Simulation summary

When Fe diffusion via vacancies in MoP [P-6m2] (substituting for P, as a complex with a vacant P site) is calculated with DFT (r2SCAN), the Bader charge of Fe in the lowest-energy configuration is 0.10 e, the local magnetic moment on Fe in the most stable configuration is 2.83 μB, the relaxation volume in the lowest-energy state is -3.8 Å^3, the closest Fe-Mo contact in the lowest-energy structure is 2.50 Å and the closest Fe-P contact in the lowest-energy structure is 3.12 Å.
When a Ga atom (bonded to 4 O; 2.54 Å from the defect) at interstitial H (charge -1; as a hydroxyl; nearest metals Zn at 2.4 Å, Zn at 2.5 Å, Zn at 2.5 Å, Ga at 2.5 Å and Zn at 2.9 Å) in In-Ga-Zn oxide (amorphous, 1:1:2 metal atomic ratio) is calculated with DFT (r2SCAN) (remark: such values missed their lab check; a learned potential made the glass; it may ionize in a larger cell; metals trap two of the electrons, and in HSE06 such forms are almost never as stable as charge +1), the ⁷¹Ga quadrupole coupling C_Q (eQV_zz/h) is -17.7 MHz and the asymmetry parameter of the nuclear quadrupole interaction is 0.40.
When decohesion at a (111) layer of aluminum atoms substituting for cobalt in CoSi<sub>2</sub> [Fm-3m] (fluorite (C1) structure, 2.05 Al atoms/nm², i.e. 1 per 4 primitive cells of the cleavage plane, no net charge in the cell, fracture between atomic planes separated by 1.53 Å, both surfaces terminated by Si) is calculated with DFT (r2SCAN) (remark: not checked against measurements), the change in work of separation per Al solute atom vs. the undoped crystal, without surface relaxation is -0.68 eV, the σ<sub>max</sub> of the rigid traction–separation curve is 29.7 GPa and the peak traction change Δσ<sub>max</sub>/σ<sub>max</sub>,0 relative to the pure crystal is -3.5 %.
We ran DFT (r2SCAN) on a Ca-site vacancy next to a Li-on-Ca substitution in CaF<sub>2</sub> [Fm-3m] (at the energy minimum of the migration path) (remark: the pair may not be bound; not checked against measurements) and found that its lowest eigenvalue of the elastic dipole tensor in charge state -3, with the Fermi level at the VBM (positive for lattice expansion) is 12.3 eV, its intermediate principal value of the force dipole tensor (elastic dipole, positive for dilation of the crystal) in the -3 charge state, E<sub>F</sub> at the valence band top is 12.3 eV and its largest principal value of the elastic dipole tensor in charge state -3 with the Fermi level at the VBM (positive for lattice expansion) is 12.7 eV.